First-principles data

formula	space group	functional	result
La2MnIrN4	I41/acd	DFT (r2SCAN)	net magnetization 0.0 μB per atom
O$_{5}$Sn$_{2}$V	P2$_{1}$/c, No. 14	r2SCAN+U+rVV10	V/N 12 Å^3/atom
B$_{2}$CO	P$\bar{4}$m2, No. 115	DFT (r2SCAN)	V/N 6 Å^3/atom
FeHfRh$_{2}$	I4/mmm, No. 139	DFT (r2SCAN)	modulus of elasticity in shear 45 GPa; Young's modulus of elasticity 126 GPa